Computed values

WPt<sub>2</sub>Ni (I4/mmm) by EAM (force field) → stiffness matrix element C11 222.0 GPa, stiffness matrix element C12 222.8 GPa, stiffness matrix element C13 206.3 GPa, stiffness matrix element C33 296.2 GPa, stiffness matrix element C44 78.45 GPa
SnPtO<sub>4</sub> (I4<sub>1</sub>md) by MACE-MPA-0+D3(BJ) (machine-learned potential) → stiffness matrix element C11 349.3 GPa, stiffness matrix element C12 32.50 GPa, stiffness matrix element C13 147.7 GPa, stiffness matrix element C33 410.8 GPa, stiffness matrix element C44 79.44 GPa
Ba<sub>3</sub>FeSb<sub>2</sub>O<sub>6</sub> (P-3m1) by MACE-MPA-0 (machine-learned potential) (remark: not the ground state) → stiffness matrix element C11 77.93 GPa, stiffness matrix element C12 79.90 GPa, stiffness matrix element C13 38.61 GPa, stiffness matrix element C33 131.0 GPa, stiffness matrix element C44 -2.75 GPa
TiIrZnGa (F-43m) by DFT-PBEsol (remark: doubtful: the cell is unstable against strain in DFT) → stiffness matrix element C11 167.1 GPa, stiffness matrix element C12 192.6 GPa, stiffness matrix element C44 98.72 GPa
FeRu<sub>4</sub>Co<sub>4</sub>Ni (P4/m) by MACE-MPA-0 (machine-learned potential) → stiffness matrix element C11 368.5 GPa, stiffness matrix element C12 154.9 GPa, stiffness matrix element C13 208.3 GPa, stiffness matrix element C33 315.8 GPa, stiffness matrix element C44 158.3 GPa, maximum zone-centre phonon frequency ω<sub>max</sub> of the modelled cell 276.1 cm⁻¹
NbWO<sub>5</sub> (P4/nmm) by CHGNet 0.3.0 (machine-learned potential) → stiffness matrix element C11 -126.9 GPa, stiffness matrix element C12 -41.24 GPa, stiffness matrix element C13 -15.12 GPa, stiffness matrix element C33 92.06 GPa, stiffness matrix element C44 6.89 GPa, maximum zone-centre phonon frequency ω<sub>max</sub> of the modelled cell 1022 cm⁻¹
LaAgSeTe (R-3m) by SevenNet-0+D3(BJ) (machine-learned potential) (remark: doubtful: the cell is unstable against strain in DFT) → stiffness matrix element C11 68.52 GPa, stiffness matrix element C12 49.47 GPa, stiffness matrix element C13 43.74 GPa, stiffness matrix element C33 60.11 GPa, stiffness matrix element C44 -13.61 GPa
LiTl2TiCl6 (P-3m1) by PET-OMat-S (machine-learned potential) → stiffness matrix element C11 21.00 GPa, stiffness matrix element C12 7.47 GPa, stiffness matrix element C13 0.30 GPa, stiffness matrix element C33 26.11 GPa, stiffness matrix element C44 -0.79 GPa
RhNiSi<sub>2</sub> (P4mm) by PET-OMat-S (machine-learned potential) (remark: doubtful: the cell is unstable against strain in DFT) → stiffness matrix element C11 191.6 GPa, stiffness matrix element C12 195.0 GPa, stiffness matrix element C13 141.7 GPa, stiffness matrix element C33 331.1 GPa, stiffness matrix element C44 106.2 GPa
BaSrIrGa (R3m) by PET-OMAD-S (machine-learned potential) → stiffness matrix element C11 59.79 GPa, stiffness matrix element C12 33.99 GPa, stiffness matrix element C13 -0.01 GPa, stiffness matrix element C33 -0.05 GPa, stiffness matrix element C44 -0.03 GPa
Mn<sub>2</sub>FeNi (I-4m2) by DFT-r2SCAN (remark: doubtful) → stiffness matrix element C11 -20.22 GPa, stiffness matrix element C12 297.5 GPa, stiffness matrix element C13 114.9 GPa, stiffness matrix element C33 166.8 GPa, stiffness matrix element C44 79.85 GPa
CaPd<sub>4</sub>In<sub>2</sub> (I4/mcm) by PET-OMat-S (machine-learned potential) → stiffness matrix element C11 111.4 GPa, stiffness matrix element C12 77.72 GPa, stiffness matrix element C13 83.52 GPa, stiffness matrix element C33 137.0 GPa, stiffness matrix element C44 33.12 GPa
SnGe<sub>4</sub>Se<sub>2</sub>Te<sub>3</sub> (R3m) by MACE-MPA-0 (machine-learned potential) (remark: doubtful: the cell is unstable against strain in DFT) → stiffness matrix element C11 68.10 GPa, stiffness matrix element C12 20.58 GPa, stiffness matrix element C13 16.80 GPa, stiffness matrix element C33 17.84 GPa, stiffness matrix element C44 -0.33 GPa
U2OsAl3 (P63/mmc) by DFT-PBEsol (remark: doubtful: the cell is unstable against strain in DFT) → stiffness matrix element C11 48.16 GPa, stiffness matrix element C12 231.2 GPa, stiffness matrix element C13 91.17 GPa, stiffness matrix element C33 223.1 GPa, stiffness matrix element C44 51.31 GPa
Sc<sub>2</sub>PdCu<sub>2</sub> (P4/mbm) by DFT-PBEsol (remark: doubtful: the cell is unstable against strain in DFT) → stiffness matrix element C11 -209.1 GPa, stiffness matrix element C12 468.2 GPa, stiffness matrix element C13 95.76 GPa, stiffness matrix element C33 115.9 GPa, stiffness matrix element C44 37.94 GPa
SrCu3Si2 (P63/mmc) by PET-MAD-S 1.6 (machine-learned potential) → stiffness matrix element C11 -31.77 GPa, stiffness matrix element C12 288.7 GPa, stiffness matrix element C13 38.07 GPa, stiffness matrix element C33 134.7 GPa, stiffness matrix element C44 14.24 GPa